* splitting of CC(O)CHCO* into co-products CHC(C)O* and CO* on the (111) face of molybdenum: r2SCAN+rVV10//rev-vdW-DF2 (remark: not checked against measurements) ΔE of reaction with adsorbates at infinite separation -0.16 eV
* Ru(0001) + 4.0 Cl nm⁻² (terrace), etch step *RuO2Cl + *Cl → RuO2Cl2(g) (the Ru is an adatom, and takes Cl from the terrace), surface unit cell of 1.01 nm²: RPBE//r2SCAN+rVV10 (remark: not checked against measurements; a structure isn't fully relaxed) reaction energy to the most stable adsorbed product state found 0.29 eV, E_des (from the most stable adsorbed form found) 3.15 eV